First-principles data

According to DFT (r2SCAN), Mg3Cd3S4Te2 [P3m1] has a formation energy of -1.02 eV/atom.
At the OFR2 level, LaYGaIn [#216] shows a formation energy of -0.57 eV/atom.
According to optB86b-vdW, AlGe [#2] (remark: doubtful: it includes the strain energy of another functional's geometry) has a formation energy of 0.03 eV/atom.
At the DFT-PBEsol level, In2BBi3 [Cm] shows a formation energy of 0.39 eV/atom.
At the PET-OMat-S (machine-learned potential) level, gallium(III) sulfide (Ga$_{2}$S$_{3}$) [#109] shows a formation energy of -0.67 eV/atom. In the lab, Ga2S3 (Cc) shows a formation enthalpy of -122.8 kcal/mol (298 K).
At the RPA@r²SCAN level, ZrTiN2 [R-3m] shows a formation energy of -1.76 eV/atom.
At the hybrid DFT (HSE06) level, Sc$_{4}$PdAg$_{3}$ [#123] (remark: doubtful: it includes the strain energy of another functional's geometry) shows a formation energy of -0.47 eV/atom.
At the AM05 level, Zr2VC2N [P-3m1] (remark: doubtful: it includes the strain energy of another functional's geometry) shows a formation energy of -1.06 eV/atom.